When Rh(PF3) adsorbed on (110)-oriented, Al/Rh-terminated RhAl after prior adsorption of 7.9 P atoms per nm² (1.01 nm² cell) is calculated with rev-vdW-DF2 (remark: the surface itself rearranges; the layer rearranges into a lower form than its reference; the search may have missed a lower arrangement of the layer), the net adsorbate charge (Bader partitioning of the electron density) is -0.47 e, the ΔWF on adsorption is 0.30 eV and the largest harmonic frequency of the adsorbed species is 819 cm^-1.

We ran DFT-r2SCAN on substitutional hydrogen on the arsenic site in ordered In0.25Al0.75As (P-43m) (an ordered alloy) and found that its Bader charge of the H atom in charge state +2 is -0.70 e, its Bader charge of the H atom in charge state 0 is -0.83 e, its Bader charge of the H atom in charge state -1 is -0.77 e and its Bader charge of the H atom in charge state -2 is -0.76 e.

When the silicon–vacancy complex (Si(B)–V(B)) in h-boron nitride (P63/mmc) (at the measured lattice, charge -3, spin 1/2, about C1 symmetry, nucleus: N with 2 B at 1.38 to 1.39 Å, 2.56 Å from the atom with the most spin) is calculated with r²SCAN on HSE06 geometries (remark: in a test radical the isotropic part was over 25% off the all-electron value), the ¹⁴N Fermi contact hyperfine constant is 8.59 MHz and the axial part b of the ¹⁴N hyperfine interaction (A∥ = a_iso + 2b) is 1.00 MHz.

We ran DFT-HSE06 on interstitial O in amorphous In-Ga-Zn oxide (In:Ga:Zn = 3:2:1) (mean over 3 sites with 1 In + 2 Ga around the defect's anion) (remark: a learned potential made the glass; not checked against measurements; it may sooner change its charge at some sites; a lower hop is often missed) and found that its lowest single-hop barrier (charge -2, the spare oxide ion moves on) is 0.87 eV.